DFT results

gaseous RuO(CH3O)F3 was studied in PW6B95-D3(BJ)//ωB97X-D3(BJ), where its singlet–triplet energy difference (triplet minus singlet) equals 26.8 kJ mol⁻¹. Within PBE0-D3(BJ)//ωB97X-D3(BJ), gaseous Co(CH3)(CO)3 is found to have a singlet–triplet energy difference (triplet minus singlet) of 10.3 kJ mol⁻¹. Within PBE0-D3(BJ)//ωB97X-D3(BJ), gaseous Ta(SiH3)(CO)4 is found to have a singlet–triplet energy difference (triplet minus singlet) of 50.4 kJ mol⁻¹. gaseous Pt(NH2)4F2 was studied in PW6B95-D3(BJ)//ωB97X-D3(BJ) (remark: spin-contaminated), where its singlet–triplet energy difference (triplet minus singlet) equals 23.2 kJ mol⁻¹. gaseous Ru((CH3)3CNH)Cl3 was studied in PW6B95-D3(BJ)//ωB97X-D3(BJ), where its singlet–triplet energy difference (triplet minus singlet) equals 29.5 kJ mol⁻¹. gaseous Rh(CH3CH2O)Cl2 was studied in ωB97M-V//ωB97X-D3(BJ), where its singlet–triplet energy difference (triplet minus singlet) equals 11.5 kJ mol⁻¹.